| compound | symmetry | theory | remark | energy of mixing from Rh2CoNiAl4 and Rh2CoNiTi4 in the P4/mmm structure [meV/atom] |
|---|---|---|---|---|
| Rh2CoNiTi3Al | Amm2 | LDA | doubtful: it includes the strain energy of another functional's geometry | -9.125 |